First-principles data

crystal & space group & functional & cv at 298 K [J/g·K] \\
\hline
Ge2TeS2 & Cc & r2SCAN+rVV10 & 0.341 \\